Computed values

Formula	System	Functional	Remark	Result
an O vacancy with added 2 H near the interface of amorphous Al2O3 on amorphous InGaZnO4	5.1 Å into the amorphous Al2O3 from interface 1	HSE06	one site in one model; a nearby site is lower; a lower state of another sort isn't counted; a lower structure may be missing; the passivant doesn't stay bonded at the defect; not checked against measurements	passivation reaction energy (negative if exothermic) exchanging atoms with H2 molecules (Fermi level at mid-gap of amorphous InGaZnO4) -2.80 eV
Sn_In + H near the interface of amorphous Al2O3 on amorphous In3GaZn2O8	distance from interface 1 into the amorphous In3GaZn2O8: 6.6 Å	HISS	one site in one model; not checked against measurements	passivation reaction energy (negative if exothermic) exchanging atoms with H2 molecules (Fermi level at mid-gap of amorphous In3GaZn2O8) -1.84 eV
O vacancy with added H near the amorphous Al2O3/amorphous InGa3Zn2O8 interface	distance from interface 2 into the amorphous InGa3Zn2O8: 0.8 Å	HISS	one site in one model; a lower structure may be missing; the passivant doesn't stay bonded at the defect; includes a wider rearrangement of the stack; not checked against measurements	passivation reaction energy (negative if exothermic) exchanging atoms with H2 molecules (Fermi level at mid-gap of amorphous InGa3Zn2O8) -2.01 eV
O vacancy with added 2 H near the interface of nitrided SiO2 on the polar faces of 4H-SiC	0.9 Å into the amorphous SiO2 from interface 1, the Si face, (0001), of 4H-SiC against nitrided SiO2	r2SCAN	one site in one model; not checked against measurements	passivation reaction energy (negative if exothermic) exchanging atoms with H2 molecules (Fermi level at mid-gap of 4H-SiC) -1.26 eV
Al_Ga + H near the interface of amorphous SiO2 on amorphous InGaZnO4	distance from interface 1 into the amorphous InGaZnO4: 6.4 Å	r2SCAN	one site in one model; not checked against measurements	passivation reaction energy (negative if exothermic) exchanging atoms with H2 molecules (Fermi level at mid-gap of amorphous InGaZnO4) -1.56 eV
Si dangling bond (backed by three O) with added H near the interface of SiO2 on Si(001) (model 3)	distance from interface 2 into the amorphous SiO2: 3.6 Å	r2SCAN	one site in one model; a lower structure may be missing; the same calculation in HSE06 missed its lab check	passivation reaction energy (negative if exothermic) exchanging atoms with H2 molecules (Fermi level at mid-gap of Si) -1.88 eV
silicon dangling bond with three silicon neighbors after hydrogen addition, close to the interface of HfO2 with Si(001)	0.7 Å from the bottom HfO2/Si(001) interface (interface 2), on the Si side	HISS	one site in one model; a lower structure may be missing; the same calculation in HSE06 missed its lab check	passivation reaction energy (negative if exothermic) exchanging atoms with H2 molecules (Fermi level at mid-gap of Si) -0.84 eV
V_O + 2 H near the a-HfO2/a-InGa3Zn2O8 interface	distance from interface 1 into the amorphous HfO2: 2.0 Å	HISS	one site in one model; includes a wider rearrangement of the stack; a lower structure may be missing; the passivant doesn't stay bonded at the defect; not checked against measurements	passivation reaction energy (negative if exothermic) exchanging atoms with H2 molecules (Fermi level at mid-gap of amorphous InGa3Zn2O8) -4.10 eV
an O vacancy with added H near the interface of amorphous HfO2 on amorphous InGaZn4O7	1.8 Å into the amorphous HfO2 from interface 1	HSE06	one site in one model; the defect moves or rebonds away from this site; a lower structure may be missing; the passivant doesn't stay bonded at the defect; not checked against measurements	passivation reaction energy (negative if exothermic) exchanging atoms with H2 molecules (Fermi level at mid-gap of amorphous InGaZn4O7) -1.89 eV
Al_In + H near the interface of amorphous HfO2 on amorphous In2O3	distance from interface 1 into the amorphous In2O3: 0.3 Å	HSE06	one site in one model; not checked against measurements	passivation reaction energy (negative if exothermic) exchanging atoms with H2 molecules (Fermi level at mid-gap of amorphous In2O3) -2.16 eV
an As dangling bond (backed by one Al, one Ga and one In) with added H near the interface of Al2O3 on As-terminated In0.5Ga0.5As(001)	1.1 Å into the In0.5Ga0.5As from interface 1, the upper As-terminated (001) face of In0.5Ga0.5As against Al2O3	HSE06	one site in one model; a lower structure may be missing; not checked against measurements	passivation reaction energy (negative if exothermic) exchanging atoms with H2 molecules (Fermi level at mid-gap of In0.5Ga0.5As) -0.24 eV
Zn on In's site with added H near the interface of amorphous Al2O3 on bixbyite In2O3(001)	3.9 Å into the bixbyite In2O3 from interface 1	HSE06	one site in one model; not checked against measurements	passivation reaction energy (negative if exothermic) exchanging atoms with H2 molecules (Fermi level at mid-gap of bixbyite In2O3) -2.24 eV